Calculated properties

According to LDA, Cd2NF in I41/amd, tetragonal (remark: doubtful: it includes the strain energy of another functional's geometry) has a heat of formation of -0.62 eV per atom.

At the r2SCAN+D3(BJ) level, In4TeSeS2 in P1 shows a heat of formation of -0.63 eV per atom.

According to SCAN+rVV10, Ca3VN3 in Cmcm, orthorhombic (remark: doubtful: it includes the strain energy of another functional's geometry) has a heat of formation of -1.33 eV per atom.

According to r²SCAN, SrPdBi2O6 in R3, rhombohedral has a heat of formation of -1.40 eV per atom.

According to GGA-PBEsol, V6Cr5Ga in Immm, orthorhombic has a heat of formation of -0.11 eV per atom.

At the TPSS level, Pt3S5Se in R3 (remark: doubtful: it includes the strain energy of another functional's geometry) shows a heat of formation of -0.28 eV per atom.

According to PET-OMAD-S (machine-learned potential), Sr3Ga2As4 in C2/m, monoclinic has a heat of formation of -0.83 eV per atom.

At the GGA-PBEsol level, Rb2AgHoF6 in P4/mcc shows a heat of formation of -2.86 eV per atom.

According to r²SCAN, BaTa2S6 in C2/m, monoclinic has a heat of formation of -1.34 eV per atom.

At the r2SCAN+rVV10 level, Cr3Pt5 in P4/mmm shows a heat of formation of -0.26 eV per atom.

According to GGA-PBEsol, Cd2Be2SSe3 in P3m1, trigonal has a heat of formation of -0.61 eV per atom.

At the r2SCAN+D3(BJ) level, C10H34N4Li2O22P4 in P-1, triclinic shows a heat of formation of -1.00 eV per atom.

According to GGA-PBEsol, ScPtCuIn in F-43m, cubic has a heat of formation of -0.66 eV per atom.

At the PET-OMat-S (machine-learned potential) level, Cu9AuSn2 in P4/mmm shows a heat of formation of 0.01 eV per atom.

At the SCAN level, Ca3CoO6 in Fm-3m, cubic shows a heat of formation of -2.13 eV per atom.

According to GGA-PBEsol, Co2NiPd in P4/nmm has a heat of formation of 0.05 eV per atom.